DFT results

- Bi2Te2Se [P21/m]: r²SCAN heat of formation -0.24 eV atom⁻¹ [experiment: Bi2Te2Se (R-3m): formation enthalpy -112 kJ/mol, or -0.232 eV/atom]
- Mg2LaPd2 [I4/mmm]: r2SCAN+SOC heat of formation -0.67 eV atom⁻¹
- CaY2O4 [Fd-3m]: MACE-MPA-0 (machine-learned potential) heat of formation -3.50 eV atom⁻¹
- ordered MgSe0.75Te0.25 [Cm]: HSE06 heat of formation -1.31 eV atom⁻¹
- Na2BaSrBi2 [P-4m2]: PBEsol+D3 heat of formation -0.70 eV atom⁻¹
- RbKAs2F8 [C2]: LDA (remark: doubtful: it includes the strain energy of another functional's geometry) heat of formation -2.52 eV atom⁻¹
- CaZn2SnSi [I-4m2]: SevenNet-0 (machine-learned potential) heat of formation -0.23 eV atom⁻¹
- In4P2BiSb [P-4m2]: PBEsol heat of formation -0.04 eV atom⁻¹